Computed values

Compound & Symmetry & System & Method & Result & measured \\
\hline
ordered BeSn$_{0.5}$Ge$_{0.5}$P$_{0.5}$As$_{1.5}$ & P1, No. 1 & at 0.5 GPa & PBEsol & harmonic mean of the directional hole effective masses 0.195 m_e & - \\
HfLaNO$_{2}$ & Pmma, No. 51 & at 5 GPa & r2SCAN & cell volume per atom 13.6 A^3/atom & - \\
ordered Mg$_{0.25}$Zn$_{0.75}$S$_{0.75}$Te$_{0.25}$ & P3m1, No. 156 & - & PBEsol & E$_{f}$ -0.80 eV atom⁻¹ & - \\
LaNiSn & P-62m & - & vdW-DF2 & cell volume per atom 24.6 A^3/atom & - \\
CsNa2CdF5 & Immm & - & PBEsol & threshold energy for strong absorption (10 per micrometer) 5.705 eV; reflectance at 589 nm 4.479 %; RI at 589 nm 1.537; k (589 nm) 0.000; RI at 193 nm 1.768; k (193 nm) 0.324 & - \\
Ni$_{2}$SiZr & P6$_{3}$/mmc, No. 194 & - & SevenNet-l3i5 (machine-learned potential) & cell volume per atom 14.0 A^3/atom & - \\
chalcopyrite silver selenogallate & I$\bar{4}$2d, No. 122 & shear strain of +2.25% between the [001] and [110] directions & r2SCAN & computed E$_{g}$ 0.81 eV & unstrained AgGaSe2 (I-42d): band gap = 1.8 eV \\
Ag$_{2}$BaCa$_{2}$Ga$_{2}$ & R$\bar{3}$m, No. 166 & - & PET-OMat-S (machine-learned potential) & bulk modulus B 31 GPa & - \\